First-principles data

r2SCAN+rVV10 gives rhombohedral Ge2 Te1 (R-3m, #166) a density of 5.84 g/cm³, an energy above competing phases of 93 meV/atom, a cohesive energy of 3.50 eV/atom and a states at Fermi level of 0.33 per eV per atom.

r2SCAN+rVV10 gives Ca3IrO5 (P-1) a density of 5.60 g/cm³, an energy above competing phases of 68 meV/atom and a cohesive energy of 5.64 eV/atom.